Calculated properties

HSE06 + one-dimensional multiphonon theory gives an O monovacancy in B1 MgO (total magnetic moment 0 μB for q = +2 and 1 μB for q = +1) (remark: other routes probably dominate; such values missed their lab check badly, and real capture can be far faster) a direct multiphonon capture cross-section at 450 K (hole capture at charge +1) of 1.1e-23 cm², a direct multiphonon capture coefficient at 300 K (hole capture at charge +1) of 1.4e-17 cm³/s and an activation energy of the capture cross-section near 300 K (hole capture at charge +1) of 0.11 eV.